BaY2F8 (C2/m), at 300 K by r2SCAN -> cutoff frequency for 50% of the phonon heat transport 62 cm⁻¹, cutoff frequency for 90% of the phonon heat transport 243 cm⁻¹
CaZnGe2N4 (I-4), 600 K by r2SCAN -> cutoff frequency for 50% of the phonon heat transport 68 cm⁻¹, cutoff frequency for 90% of the phonon heat transport 200 cm⁻¹
As2Te2S (P-1), 300 K by r2SCAN+rVV10 -> cutoff frequency for 50% of the phonon heat transport 24 cm⁻¹, cutoff frequency for 90% of the phonon heat transport 70 cm⁻¹
spinel ZnIn2O4 (Fd-3m), 300 K by r2SCAN -> cutoff frequency for 50% of the phonon heat transport 53 cm⁻¹, cutoff frequency for 90% of the phonon heat transport 133 cm⁻¹